Formula & Space group & System & Method & Volume [Å³ per atom] \\
\hline
ordered W0.4Mo0.6 & C2/m & - & DFT (r2SCAN) & 16 \\
CuAu-type LiBi & - & 2 GPa & CHGNet 0.3.0 (machine-learned potential) & 23 \\